At the PBEsol level, PtSTe (Cm) shows an electronic DOS in a window of about ±0.4 eV centered on the Fermi energy of 0.299 states/eV per atom.
At the PBEsol level, IrCo$_{4}$Si$_{10}$ (I4/mmm) shows an electronic DOS in a window of about ±0.4 eV centered on the Fermi energy of 0.358 states/eV per atom.
According to PBEsol, Hf$_{2}$Zr$_{5}$N$_{7}$ (C2/m) (+2.4% biaxial strain parallel to (010), zero out-of-plane strain) has an electronic DOS in a window of about ±0.4 eV centered on the Fermi energy of 0.327 states/eV per atom, an elastic strain energy of 24.86 meV/atom and an average in-plane stress (tensile positive) of 13.73 GPa.
According to PBEsol, Ta$_{6}$C$_{5}$ (C2/m) (using the W$_{6}$C$_{5}$ cell parameters) has an electronic DOS in a window of about ±0.4 eV centered on the Fermi energy of 0.284 states/eV per atom.
According to PBE, Hf$_{4}$Zr$_{3}$C$_{3}$N$_{4}$ (I4mm) (+2% [100] uniaxial strain, lateral dimensions fixed) has an electronic DOS in a window of about ±0.4 eV centered on the Fermi energy of 0.244 states/eV per atom, an elastic strain energy of 6.796 meV/atom and an axial stress under uniaxial loading (tensile positive) of 9.042 GPa.
According to LDA, Heusler VMn$_{2}$Al (Fm$\bar{3}$m) (remark: doubtful) has an electronic DOS in a window of about ±0.4 eV centered on the Fermi energy of 0.753 states/eV per atom and a largest single-site spin moment (m$_{max}$) of 1.243 μ_B. Measurements on it find an ordered moment of 1.5 μB (L21, for Mn, 298 K, neutron powder diffraction).
At the LDA level, Ti2TaAlC2 (P63/mmc) (-2.4% biaxial strain in the (0001) plane) shows an electronic DOS in a window of about ±0.4 eV centered on the Fermi energy of 0.355 states/eV per atom.
According to LDA, TiTa$_{2}$Co$_{9}$ (P4/mmm) has an electronic DOS in a window of about ±0.4 eV centered on the Fermi energy of 1.149 states/eV per atom.
According to LDA, Sn2Te3S (R-3m) has an electronic DOS in a window of about ±0.4 eV centered on the Fermi energy of 0.516 states/eV per atom.
At the PBEsol level, ScB$_{12}$ (Fm$\bar{3}$m) ((110) plane strained biaxially by -0.75%) (remark: doubtful) shows an electronic DOS in a window of about ±0.4 eV centered on the Fermi energy of 0.079 states/eV per atom.
At the PBE level, TiCoRu3Si10 (R3m, no. 160) (lattice parameters set to TiCoNi3Si10 values) shows an electronic DOS in a window of about ±0.4 eV centered on the Fermi energy of 0.451 states/eV per atom.
According to r2SCAN, TaMoSeTe$_{3}$ (P$\bar{3}$m1) (remark: doubtful) has an electronic DOS in a window of about ±0.4 eV centered on the Fermi energy of 0.407 states/eV per atom.